DFT results

[DFT (r2SCAN)] ZnCu2IrSc4(10-10) slab [R-3m], d_slab = 6.6 Å: average nearest-neighbor distance = 2.663 Å, geometric slab thickness excluding atomic radii = 5.357 Å, smallest interatomic separation = 2.526 Å
[hybrid DFT (HSE06)] TiGeO4(100) slab [I-4m2], d_slab = 7.4 Å: conduction band minimum below the vacuum level = 3.58 eV
[DFT (PBEsol)] ZnRuHf2(110) slab [P4/mmm], d_slab = 11.4 Å: calculated band gap E_g = 0.00 eV
[hybrid DFT (HSE06)] Ca2Ga2O5 [Ima2], Br substituting for O (6-fold site), 1 in 20: calculated largest energy gap near the Fermi level = 3.357 eV, calculated occupied-unoccupied gap = 0.000 eV
[DFT (PBEsol)] RhNaS2 [P-3m1]: volume = 17.5 Å³ per atom
[AM05] CsRbMgFeH6 [P3m1] (remark: doubtful): conduction-band effective mass = 2.25 m0
[MACE-MPA-0 (machine-learned potential)] InAuNi2 [I-4m2]: bulk elastic modulus = 135 GPa
[r2SCAN+SOC] Pd8SbSe2 [C2/m] (remark: doubtful: it includes the strain energy of another functional's geometry): heat of formation = -0.26 eV per atom